DFT results

Mo2Co2PtNi (P4/mmm) was studied in r2SCAN meta-GGA, where its ΔHf equals 0.20 eV per atom.

Na2TiF6 (sodium hexafluorotitanate) (P-62m) was studied in RPA@r2SCAN, where its ΔHf equals -3.16 eV per atom.

Within DFT-LDA, Cu2C (Fm-3m) is found to have a ΔHf of 0.94 eV per atom.

Ag2CuMg (Pmm2) was studied in HSE06 hybrid DFT, where its ΔHf equals -0.06 eV per atom.

Within PET-OMat-S (machine-learned potential), Ga2Ca3As4 (C2/c) is found to have a ΔHf of -0.84 eV per atom.

Within mBEEF, ScLaSe3 (Pnma) is found to have a ΔHf of -2.06 eV per atom.

Within HSE06 hybrid DFT, ordered Zr0.25Ti0.75N (I4/mmm) (remark: doubtful: it includes the strain energy of another functional's geometry) is found to have a ΔHf of -1.77 eV per atom.

Na3SbSe4 (I-42m) was studied in MACE-MPA-0 (machine-learned potential), where its ΔHf equals -0.71 eV per atom.